Computed values

tetragonal germanium oxide, Cd dopant on a Ge site, charge -1, spin 1/2, about D2h symmetry, nucleus: Ge with 6 O at 1.87 to 1.91 Å, 5.76 Å from the atom with the most spin, mean of 2 alike by r2SCAN on HSE06 geometries (remark: the sign means little, as η is near 1) -> ⁷³Ge quadrupolar coupling constant -18.4 MHz